DFT results

At the r2SCAN level, the (001) facet of InLiSi₂O₆ pyroxene (7.6 Å film) shows a mean nearest-neighbour (NN) spacing of 1.682 Å, a distance between the top and bottom atomic planes of the slab of 7.143 Å and a shortest interatomic distance of 1.548 Å.

According to PBEsol, a film with its surfaces parallel to the (001) planes of Ru₆Mo (about 12 Å thick ({210} on the underlying cubic axes), with Ni for the outermost Ru) has a mean nearest-neighbour (NN) spacing of 2.539 Å, a thickness between the outermost atoms of 10.53 Å and a minimum distance d_min from a substitution site to any atom in the rest of the slab of 2.437 Å.

According to r2SCAN, the (101̄0) facet of trigonal RhGe₄ (space group No. 152) (14.3 Å film) has a mean nearest-neighbour (NN) spacing of 2.493 Å, a distance between the top and bottom atomic planes of the slab of 13.22 Å and a shortest interatomic distance of 2.362 Å.

At the PBEsol level, the (11-20) surface of MnFe (space group P-6m2) (8.5 Å film) (remark: doubtful) shows a mean nearest-neighbour (NN) spacing of 2.377 Å, a distance between the top and bottom atomic planes of the slab of 7.473 Å and a shortest interatomic distance of 2.343 Å.